- the reaction SiCl2F2* → SiClF2* + Cl* on Ru/Si-terminated CsCl-type RuSi(110): harmonic transition-state theory on RPBE//rev-vdW-DF2 (remark: the reactant is unbound in this method, so this means little) log10(k$_{f}$/s⁻¹) at 200 °C -0.3, log10(k$_{f}$/s⁻¹) at 300 °C 1.8, log10(k$_{f}$/s⁻¹) at 400 °C 3.2
- a single Cu adatom on bare Si0.5Ge0.5(100), with buckled dimers (p(2×2)), unreacted with the surface: HSE06+D3(BJ)//r2SCAN+rVV10 (remark: the same calculation in r2SCAN+rVV10 missed its lab check; the program warned about an electronic state) binding energy relative to the free atom (positive = bound) 2.55 eV
- In-Ga-Zn oxide (amorphous, 4:2:3 metal atomic ratio), O atom (bonded to 2 In, 1 Ga and 1 Zn; 3.63 Å from the defect) at interstitial H (charge +1; as a hydroxyl; nearest metals Ga at 2.4 Å, In at 2.7 Å, Ga at 2.8 Å, In at 2.8 Å and In at 2.8 Å): DFT (r2SCAN) (remark: not checked against measurements; a learned potential made the glass; without the cell's charged background, about 0.2 eV higher per unit of positive charge; with the core hole its sign may differ) initial-state contribution to the O 1s binding energy shift from the average over O atoms in the defect-free film 0.28 eV, initial-state O 1s core-level binding energy shift relative to the same atom in the defect-free structure 0.17 eV
- amorphous HfO$_{2}$ with 6.7×10¹⁴ OH/cm², reaction [C4H9O3P]H* + Hf(NEtMe)4 → [C4H9O3P]Hf(NEtMe)3* + HNEtMe (Hf(NEtMe)4 = tetrakis(ethylmethylamido)hafnium) at a full inhibitor layer of butylphosphonic acid (bound by BuPO3H2 + OH* → PC4H10O3* + H2O; 3.3 per nm²), less one molecule per cell,, in-plane cell area 1.19 nm²: r2SCAN+rVV10 (remark: an unconfirmed saddle; one patch of a glass that a learned potential made) QTAIM charge of the reacting O atom at the transition state -1.50 e, QTAIM charge of the reacting H atom at the transition state 0.60 e, QTAIM charge of the reacting Hf atom at the transition state 2.41 e, QTAIM charge of the reacting N atom at the transition state -1.25 e
- beta-Si$_{3}$N$_{4}$ in P6$_{3}$/m, (B$_{\mathrm{Si}}$ + B$_{\mathrm{Si}}$) complex, charge -1, spin 1/2, about Cs symmetry, nucleus: Si with 4 N at 1.73 to 1.81 Å, 1.81 Å from the atom with the most spin: hybrid DFT (HSE06) spin-up minus spin-down electron count in the atom's Voronoi cell 0.005 electrons, s-projected spin magnetization within the atom's PAW sphere -0.004 electrons, atomic p spin population ρ$_{p}$ (PAW sphere) -0.007 electrons, d-projected spin magnetization within the atom's PAW sphere 0.007 electrons
- gaseous SnBrI2, name: bromodiiodotin: ωB97M-V without VV10//ωB97X-D3(BJ) permanent electric dipole moment 1.41 D
- bare TiN(100) slab, reaction SiMe3(NHSiMe3) → SiMe3* + NHSiMe3* (SiMe3(NHSiMe3) = hexamethyldisilazane), A = 1.16 nm², P = 10 Pa: transition-state theory on optB88-vdW//r2SCAN+rVV10 (remark: r2SCAN+rVV10 missed its lab check on sticking probabilities; crowded by its periodic images) activation energy of the reaction from the adsorbed state, from the local Arrhenius slope at 250 °C 1.35 eV, log10 of the rate constant from the adsorbed state in s⁻¹ at 250 °C -1.6, log10(k$_{rev}$/s⁻¹) at 250 °C -1.1, log10 of the site-normalised forward rate (s⁻¹) at 250 °C, reverse step neglected -7.3
- amorphous SiO$_{2}$ with 4.1×10¹⁴ OH/cm², bis(ethylcyclopentadienyl)ruthenium adsorbed on a full inhibitor layer of tris(dimethylamino)(methyl)silane (bound by SiMe(NMe2)3 + H* → SiC5H15N2* + C2H7N; 1.4 per nm²), less one molecule per cell,, in-plane cell area 1.45 nm²: transition-state theory on HSE06-D3(BJ)//r2SCAN+rVV10 (remark: not checked against measurements; one patch of a glass that a learned potential made; the slab has a lower form; with estimated vibrations) activation energy of non-dissociative desorption at 250 °C (Arrhenius) 1.13 eV, log10[k$_{des}$,mol (s⁻¹)] at 150 °C 4.7, log10[k$_{des}$,mol (s⁻¹)] at 250 °C 7.3, log10[k$_{des}$,mol (s⁻¹)] at 350 °C 9.1
- O interstitial in a TiN(001)/amorphous ZrO$_{2}$/TiN(001) stack, interface 2, 2.0 Å from the electrode's surface plane, 8.6×10¹³ /cm²: hybrid DFT (HSE06) (remark: one site in one model; the defect moves or rebonds away from this site; includes a wider rearrangement of the stack; the oxide holds a little charge at the Fermi level; only its sign was checked against measurements) ΔΦ$_{e}$, positive for increasing effective work function -0.18 eV
- the gas-phase reaction Al(iPr-amd)(CH3)2 → Al(CH3)3 + CH3CH(CH3)NCNCH(CH3)CH3, iPr-amd: N,N'-diisopropylacetamidinate: r2SCAN+rVV10//PBE0-D3(BJ) (remark: the same calculation in ωB97M-V missed its lab check on main-group barriers; the saddle lies below the separated products; a bond opens before this saddle, over an unknown barrier) transition-state enthalpy relative to reactants at 298 K, one step 230.5 kJ mol⁻¹
- Cu$_{2}$O(100) with 5.6 bridging OH/nm² (model of native copper oxide), reaction C4H10O3P* + H2 → BuPO3H2 + H* at a full inhibitor layer of butylphosphonic acid (bound by BuPO3H2 + OH* → PC4H10O3* + H2O; 5.6 per nm²), in-plane cell area 1.43 nm²: r2SCAN+rVV10 (remark: this method missed its lab check on layers' densities and losses; a higher saddle may lie on the way; a lower path may exist) E$_{TS}$ − E(separated reactants) 1.52 eV, largest barrier from any local minimum along the path 0.75 eV
- InGaZnO4 in P2/m, N on O's site next to Si on Ga's site, with its cations ordered, in its lowest form at each charge: DD-r2SCAN (remark: not checked against measurements) relaxation volume of the defect with charge 0 -2.5 Å^3, rate of change of formation energy with (001) in-plane biaxial tensile strain at charge 0 98 meV/%, dE_f/dε (uniaxial stress ∥ [100], tensile ε > 0, q = 0) 11 meV/%
- MoS$_{2}$ in P6$_{3}$/mmc, 2H, uniaxial tensile stress along [2$\bar{1}$$\bar{1}$0]: rev-vdW-DF2 Cauchy stress at 1% tensile strain 1.99 GPa, Cauchy stress at 2.5% tensile strain 4.67 GPa, Cauchy stress at 5% tensile strain 8.41 GPa, Cauchy stress at 7.5% tensile strain 11.4 GPa, Cauchy stress at 10% tensile strain 13.6 GPa, Cauchy stress at 12.5% tensile strain 15.1 GPa
- gas-phase ligand exchange Pt(MeCp)(CH3)3 + AlH3 → PtH(CH3)3 + AlH2(MeCp): ωB97M-V//ωB97X-D3(BJ) (remark: not checked against measurements; a species has a lower, rearranged form) heat of reaction ΔH at 298 K 87.7 kJ mol⁻¹, Gibbs free energy of reaction at 100 °C and 1 bar 69.5 kJ mol⁻¹, Gibbs free energy of reaction at 200 °C and 1 bar 64.4 kJ mol⁻¹, Gibbs free energy of reaction at 300 °C and 1 bar 59.2 kJ mol⁻¹, Gibbs free energy of reaction at 400 °C and 1 bar 54.0 kJ mol⁻¹
- gas-phase ligand exchange between SiH$_{2}$I$_{2}$ and Zn(C$_{2}$H$_{5}$)$_{2}$ to form SiH$_{2}$ICH$_{2}$CH$_{3}$ and Zn(C$_{2}$H$_{5}$)I: transition-state theory with Eckart tunneling on PBE0-D3(BJ)//ωB97X-D3(BJ) (remark: not checked against measurements) log10 rate constant (cm3 molecule-1 s-1, 100 °C, high-P limit) -23.4, log10 rate constant (cm3 molecule-1 s-1, 200 °C, high-P limit) -21.9, log10 rate constant (cm3 molecule-1 s-1, 300 °C, high-P limit) -20.8, log10 rate constant (cm3 molecule-1 s-1, 400 °C, high-P limit) -20.1
- 1T-Ta$_{2}$CS$_{2}$, structure optimized with r2SCAN: r2SCAN+SOC (remark: without dispersion, so weakly bound layers or chains may lie too far apart) specific Sharvin conductance, (0001) plane 0.0646 ×10¹⁵ S/m², specific Sharvin conductance, (10$\bar{1}$0) plane 0.461 ×10¹⁵ S/m², specific Sharvin conductance, (11$\bar{2}$0) plane 0.466 ×10¹⁵ S/m², specific Sharvin conductance, (10$\bar{1}$1) plane 0.440 ×10¹⁵ S/m²
- the reaction HCO* → CH* + O* on Si-terminated tetragonal MoSi2(112): rev-vdW-DF2 (remark: this method missed its lab check) activation barrier relative to the adsorbed reactant 0.86 eV
- the gas-phase ion-pair formation e⁻ + CF3CH=CHF → CF3⁻ + CHF=CH⁺ (rearranged) + e⁻, parent molecule: (E)-1,3,3,3-tetrafluoropropene: CCSD(T)//ωB97X-D3(BJ) (remark: not checked against measurements) 0 K thermochemical limit for the reaction 11.73 eV
- isolated neutral Rb–Re diatomic system, spin-polarized (unrestricted), lowest state found: scalar-relativistic PBE0 (remark: unlike r2SCAN's) excess of α over β electrons at an interatomic distance of 1.6 Å 2, excess of α over β electrons at an interatomic distance of 1.8 Å 2
- gas-phase reaction HfI4 + Si(NH2)4 → Hf(NHSi(NH2)3)I3 + HI, second reactant: a molecular model of an amino group; surface modeled: silicon nitride: transition-state theory with Eckart tunneling on PW6B95-D3(BJ)//ωB97X-D3(BJ) (remark: not checked against measurements; the pair has a much lower bound form, so the molecule may stay on the site instead; another of the model's groups binds in the highest saddle, which may lie too low; overstated, as the saddle lies below the reactants; the pair may be trapped as a complex) log10 rate constant (cm3 molecule-1 s-1, 100 °C, high-P limit) -12.4, log10 rate constant (cm3 molecule-1 s-1, 200 °C, high-P limit) -13.0, log10 rate constant (cm3 molecule-1 s-1, 300 °C, high-P limit) -13.3, log10 rate constant (cm3 molecule-1 s-1, 400 °C, high-P limit) -13.5
- gas-phase dissociation NEt3 → CH3CHN(CH2CH3)2 + H, parent molecule: triethylamine: r2SCAN-D4//ωB97X-D3(BJ) (remark: not checked against measurements) energy required to break the bond at T = 0 K 3.57 eV
- gas-phase dissociative electron attachment e⁻ + SnMe3(SiH3) → SnMe3⁻ + SiH3: B2GP-PLYP-D3(BJ)//ωB97X-D3(BJ) (remark: not checked against measurements) 0 K thermochemical limit for the reaction 1.32 eV
- clean (111) surface of rhodium, surface Rh atom (bonded to 9 Rh, and to 2 C of the adsorbate; 0.2 Å above the adsorbate-free surface's top heavy atom) beside intact adsorbed hexafluoroacetylacetone (enol), coverage 1.01 × 10¹⁴ cm⁻²: PBEsol ΔSCF on r2SCAN+rVV10 geometries (remark: its lab check passed, but had no case like this) Rh 3d5/2 core-level binding energy (CLBE, Fermi-level reference, aligned to one measured peak) 307.24 eV, ΔBE(Rh 3d5/2) vs. the substrate peak 0.02 eV
- In2O3 (Ia-3) with Ti on 6.25% of the In sites (1.9×10²¹ cm⁻³), periodic array of neutral dopants, site beside 6 O, at the undoped r2SCAN lattice, site symmetry 2, no spin-orbit coupling: HSE06 on r2SCAN geometries (remark: not checked against measurements; another form is close in energy, and other methods may prefer it) v$_{doped}$/v$_{undoped}$ (band velocity at the Fermi surface, supercell folding corrected) 0.86, fraction of spectral weight remaining in the unfolded band at the Fermi surface (FS) 80 %, titanium admixture in the band at the Fermi energy 11 %, wavefunction weight of the undoped band on the replaced atom at k$_{F}$ 3.2 %
- Si in Fd$\bar{3}$m, Si-site C at the (111) ISF, charge state 0: r2SCAN (VASP) (remark: not checked against measurements) E$_{seg}$ at the site nearest the fault plane, negative for binding 0.059 eV, segregation energy at the lowest-energy site near the fault (negative = bound) 0.003 eV, Δγ per 1% of sites (dilute random solution estimate) -1.2 mJ/m²
- the reaction MoO(NH3)Cl4* → MoOCl4* + NH3* on Mo/N-terminated β-Mo2N(001): harmonic transition-state theory on rev-vdW-DF2 (remark: this method missed its lab check on barriers; only an estimate, as no saddle converged; further bonds break past the saddle) log10(k$_{f}$/s⁻¹) at 200 °C 11.1, log10(k$_{f}$/s⁻¹) at 300 °C 11.8, log10(k$_{f}$/s⁻¹) at 400 °C 12.3
- H at an interstitial site in amorphous In-Zn oxide (In:Zn = 1:1 at. ratio), model 4 (162 atoms/cell): HISS + transition-state theory with r2SCAN prefactors (remark: a learned potential made the glass; the activation energy is too high, to judge by measurements; the highest saddle's energy is only estimated; corrected for the glass's own relaxation) lg(D / cm² s⁻¹) at 100 °C for q = +1 -20.0, lg(D / cm² s⁻¹) at 200 °C for q = +1 -16.2, lg(D / cm² s⁻¹) at 300 °C for q = +1 -13.7, lg(D / cm² s⁻¹) at 400 °C for q = +1 -11.9
- ordered Hf$_{0.5}$Zr$_{0.5}$O$_{2}$ in Pc, (F$_{\mathrm{O}}$ + V$_{\mathrm{O}}$) complex, polar o-phase, Hf/Zr on alternating (001) planes, q = +1, first O site: 2 × Hf at 2.12–2.24 Å, 2 × Zr at 2.15–2.26 Å, second O site: 2 × Hf at 2.04–2.13 Å, 1 × Zr at 2.17 Å: DFT (r2SCAN) (remark: such values missed their lab check) defect-induced change in the 1s binding energy of one oxygen atom 1.9 Å from the center of the defect (initial-state model, relative to the perfect crystal) 0.40 eV, defect-induced change in the 1s binding energy of one oxygen atom 2.2 Å from the center of the defect (initial-state model, relative to the perfect crystal) 0.25 eV, defect-induced change in the 1s binding energy of one oxygen atom 2.7 Å from the center of the defect (initial-state model, relative to the perfect crystal) 0.18 eV, initial-state O 1s BE shift vs. pristine bulk (one atom at 3.1 Å from the defect center, lower-valued of 2 distinct environments there) 0.21 eV, initial-state O 1s core-level shift (CLS, binding-energy scale) from pristine bulk for one atom in the shell 3.1 Å from the defect center, higher in value of the shell's 2 site classes 0.40 eV, defect-induced change in the 1s binding energy of one oxygen atom 3.4 Å from the center of the defect (initial-state model, relative to the perfect crystal) 0.19 eV
- GeSi3 in P-4m2, Nb on Si's site, an ordered alloy, on the 2g site with 2 Si + 2 Ge neighbours at a mean 2.38 Å: DD-RSH-CAM d$_{NN}$(Nb–Si) at q = +1 2.45 angstrom, off-centre displacement of the Nb atom at charge +1 0.90 angstrom, d$_{NN}$(Nb–Si) at q = 0 2.46 angstrom, off-centre displacement of the Nb atom at charge 0 0.52 angstrom, d$_{NN}$(Nb–Si) at q = -1 2.49 angstrom, off-centre displacement of the Nb atom at charge -1 0.02 angstrom
- solid Sn(C10H22Se2)Cl4 (C10H22Se2 has SMILES CCCC[Se]CC[Se]CCCC), molecular solid, C2/c, 2 f.u. per primitive cell: r2SCAN+rVV10//rev-vdW-DF2 (remark: the same calculation in rev-vdW-DF2 missed its lab check on differences between like compounds) sublimation energy excluding zero-point and thermal contributions 187.2 kJ mol⁻¹, heat of sublimation at 298 K 182.9 kJ mol⁻¹
- the transition state of the gas-phase ligand exchange Cu(P(CH3)3)(acac) + AlH3 → CuH(P(CH3)3) + AlH2(acac), singlet path, step 2 of 2; acac: acetylacetonate: ωB97X-D3(BJ) r_Al–O (bond formed during the reaction) 1.81 angstrom, bond order (Mayer) of the Al–O bond formed on going from reactants to products 0.96
- In-Zn-O in the amorphous phase, cation composition In:Zn = 1:3: hybrid DFT (HSE06) (remark: a learned potential made the glass) In character of the highest occupied state 1 %, Zn character of the highest occupied state 19 %, O character of the highest occupied state 80 %